Simulation summary

crystal & symmetry & case & theory & remark & result \\
\hline
diamond cubic elemental silicon & Fd$\bar{3}$m, #227 & Au interstitial, charge +1, atom: Au with 6 Si at 2.45 to 2.46 Å, part of the defect & PBEsol ΔSCF on r2SCAN geometries & such values missed their lab check, which had only other elements; the reference defect: the ground state's spin is unsure; one k-point can split like atoms by about 0.3 eV; the frozen core may make Au's shifts too large; less sure, as charge may have moved towards the hole & Au 4f binding energy minus that of gold substituting for silicon in charge state -1 1.50 eV \\
corundum (aluminum(III) oxide) & - & Au substitutional on Al, charge +2, atom: Au with 6 O at 1.98 to 2.00 Å, part of the defect & HSE06 ΔSCF on r2SCAN geometries & such values missed their lab check, which had only other elements; the frozen core may make Au's shifts too large & Au 4f binding energy minus that of gold substituting for aluminum in charge state -2 8.65 eV \\
beta-trisilicon tetranitride & P6$_{3}$/m, #176 & Au interstitial, charge -1, atom: Au with 5 Si at 2.61 to 3.09 Å and 9 N at 2.65 to 2.92 Å, part of the defect & r2SCAN ΔSCF & such values missed their lab check, which had only other elements; the frozen core may make Au's shifts too large & Au 4f binding energy minus that of gold substituting for silicon in charge state -3 0.77 eV; initial-state contribution to the Au 4f core-level shift relative to substitutional Au on the Si site in charge state -3 0.73 eV; final-state relaxation contribution to the Au 4f BE shift (reference: Au on the Si sublattice at charge -3) 0.04 eV \\
monoclinic hafnium(IV) oxide & P2$_{1}$/c, #14 & Au interstitial, charge +3, atom: Au with 4 O at 1.98 to 1.99 Å and 2 Hf at 2.64 Å, part of the defect & PBEsol ΔSCF on r2SCAN geometries & such values missed their lab check, which had only other elements; the frozen core may make Au's shifts too large; less sure, as charge may have moved towards the hole & Au 4f binding energy minus that of gold substituting for hafnium in charge state -3 4.33 eV \\